DFT results

1. Cu2Al2S2TeSe (space group P1): GGA-PBEsol aggregate compressional wave velocity V_P 5.102 km/s, polycrystalline shear wave velocity 2.629 km/s, θ_D from the mean sound velocity 318.8 K